First-principles data

Mo2Ni [Fm-3m]; PET-OMat-S (machine-learned potential) (remark: doubtful: the cell is unstable against strain in DFT); C11: 213.3 GPa; C12: 208.6 GPa; C44: -53.71 GPa
MgLa2P2Te [P-6m2]; PET-OMat-S (machine-learned potential) (remark: doubtful: the cell is unstable against strain in DFT); C11: 60.49 GPa; C12: 33.81 GPa; C13: 31.92 GPa; C33: 85.82 GPa; C44: -7.76 GPa
cobalt metal (Co) [Im-3m]; DFT (PBEsol) (remark: doubtful: the cell is unstable against strain in DFT); C11: 196.9 GPa; C12: 243.5 GPa; C44: 150.5 GPa
ZnSnO2 [P4mm]; rVV10; C11: 92.10 GPa; C12: 85.72 GPa; C13: 12.37 GPa; C33: 20.41 GPa; C44: -3.73 GPa
Co2Pt2TiGe [P-6m2]; MACE-MPA-0 (machine-learned potential); C11: -24.41 GPa; C12: 477.2 GPa; C13: 115.7 GPa; C33: 290.6 GPa; C44: 15.10 GPa
SrGeP2 [P3m1]; PET-OMat-S (machine-learned potential); C11: 33.13 GPa; C12: 28.79 GPa; C13: 25.69 GPa; C33: 101.5 GPa; C44: -8.96 GPa
AuCu2 [Fm-3m]; MACE-MPA-0 (machine-learned potential) (remark: doubtful: the cell is unstable against strain in DFT); C11: 77.26 GPa; C12: 93.65 GPa; C44: -16.88 GPa
PbGeSSe [R3m]; PET-OMAD-S (machine-learned potential); C11: 75.89 GPa; C12: 31.68 GPa; C13: 35.43 GPa; C33: 57.10 GPa; C44: -1.46 GPa